Crystal; Symmetry; System; Functional; Remark; Result
HfZrPtS6; No. 156; phosphorus-for-sulfur substitution (site 5 of 6), 1 in 24; HISS; -; "calculated maximum bandgap in the neighbourhood of the Fermi energy 1.014 eV; calculated HOMO-LUMO gap 1.014 eV; net magnetic moment of the simulation cell (spin only) 1 μ_B; max. atomic spin moment ms 0.329 μ_B"
V4C3; R-3m; (11-20) surface, 4.3 Å film; LDA; doubtful: it includes the strain energy of another functional's geometry; surface energy γ 3.8 J/m^2